an adlayer of atomic H on Pt(111), 1.29 nm² cell by r2SCAN+rVV10//rev-vdW-DF2 => E_form per adsorbate (mean, 14.8 nm⁻², H2(g) reference) -0.50 eV, E_form per adsorbate (mean, 17.1 nm⁻², H2(g) reference) -0.42 eV, E_form per adsorbate (mean, 21.8 nm⁻², H2(g) reference) -0.35 eV, E_form per adsorbate (mean, 23.3 nm⁻², H2(g) reference) -0.30 eV
reaction Si(GeH3)2(OH)-H + F⁻ (Si-H cleavage, aqueous, SiGe cluster model), 3 additional explicit H₂O, etchant at 1 mol L⁻¹, associative reaction path by LC-ωPBE-D3(BJ)/SMD//B3LYP-D4 (remark: this method missed its lab check; no saddle was found, so a constrained structure stands in for it) => free energy of the second transition state (Si–H bond breaking) relative to the isolated reactants at 25 °C 99.2 kJ mol⁻¹
rutile TiO2 with 1 Ti replaced by Be and 2 by Sb in a supercell of 8 formula units, lowest-energy configuration found, relaxed to zero stress, space group P1, parent rutile axes with a ≤ b by DFT (LDA) (remark: the same calculation in PBEsol on the r2SCAN+rVV10 structure missed its lab check; the rutile cell is partly reconstructed) => ε_∞ along a 5.50, ion-clamped dielectric constant along b 5.59, c-axis electronic dielectric constant 6.14
amorphous In-Zn oxide (In:Zn = 1:3), Zn atom (bonded to 5 O; 3.37 Å from the defect) at an O vacancy (charge 0; the missing O was bonded to 1 In and 3 Zn; nearest metals In at 1.7 Å, Zn at 1.8 Å, Zn at 1.9 Å, Zn at 2.3 Å and Zn at 3.4 Å) by DFT (r2SCAN) (remark: not checked against measurements; a learned potential made the glass; with the core hole its sign may differ) => initial-state chemical shift of the Zn 1s binding energy from its mean in the defect-free film -0.07 eV, Zn 1s BE shift (initial state only, same atom, defective minus pristine) 0.02 eV
CNH2 on Al/Co-terminated CoAl(110) by rev-vdW-DF2 => shortest C–Co bond length between adsorbate and surface 1.84 Å, shortest C–Al bond length between adsorbate and surface 2.44 Å, d(C–N) in the adsorbate 1.34 Å, d(N–H) in the adsorbate 1.02 Å
NH2 on β-Si3N4(0001) with 6.0 F and 6.0 NH per nm², coverage 0.67 × 10¹⁴ cm⁻², molecular state by HSE06-D3//r2SCAN+rVV10 (remark: not checked against measurements) => binding energy to the surface (negative if bound) -0.34 eV
SiH3(NMe2) adsorbed on TiN(111), with a full layer of O in the places of the next N, coverage 1.08 × 10¹⁴ cm⁻², molecular state by vdW-DF2 (remark: not checked against measurements; an idealized termination; a bond of the surface opens) => binding energy to the surface (negative if bound) -1.37 eV
short-circuited Pd(111)/wurtzite GaN(0001)/Pd(111) capacitor, 8 cation layers thick, fcc Pd strained to match the film, abrupt interfaces, single domain by spin-polarized r2SCAN+rVV10 on geometries relaxed without spin (remark: the same calculation in r2SCAN+rVV10 missed its lab check; includes any change in the interface's bonding) => ferroelectric modulation of the electron barrier height (polarisation away from minus towards the electrode) 0.22 eV
Si3Ge:Sn (P-4m2, [Sn] = 7.5×10²⁰ cm⁻³, 2.08% of Si sites), ordered alloy, periodic array of neutral dopants, site beside 2 Si and 2 Ge, at the undoped r2SCAN lattice, site symmetry mm2, no spin-orbit coupling by TASK on r2SCAN geometries (remark: not checked against measurements; another form is close in energy, and other methods may prefer it) => Ω_cell × rms electron–dopant matrix element M_kk′ for k and k′ 0.57 Å⁻¹ apart at 0.21 eV from the band edge 31 eV Å³
addition of one C2H2N3⁻ ligand to [Cu(H2O)4]⁺ in water to form neutral [Cu(C2H3N3)(OH)] with loss of 3 H2O, ligand, in any protonation state: 1,2,4-triazole by r2SCAN-D4/SMD//B3LYP-D4 with no outer waters (remark: the same calculation in ωB97M-V/SMD missed its lab check; the method's mean absolute error on like measurements is 8.8 log units) => log K for binding at 25 °C 15.9
the reactant complex of the gas-phase ligand exchange RhCl(PF3)2 + SiH3N(CH3)2 → Rh(N(CH3)2)(PF3)2 + SiH3Cl, singlet by r2SCAN-D4//ωB97X-D3(BJ) (remark: not checked against measurements) => 298 K enthalpy referenced to the isolated reactants -118.5 kJ mol⁻¹
cation–anion codoped Pca2₁ ZrO2 (Y on 12.5% of cation sites, F on 6.25% of anion sites), stress-free, single Zr28Y4O60F4 special quasirandom structure, collective polarization reversal through the nonpolar tetragonal intermediate by r2SCAN+rVV10 (remark: not checked against measurements; the tetragonal structure is distorted) => energy barrier to polarisation reversal, ΔE_b 44.9 meV per formula unit, energy difference between the reversed and initial states at fixed dopant positions 18.3 meV per formula unit, half the switched polarization along c 47.2 μC cm⁻²